Y₈SnSb₃Te₄ (space group R-3m) / r2SCAN+rVV10 / average volume per atom 29 Å³ per atom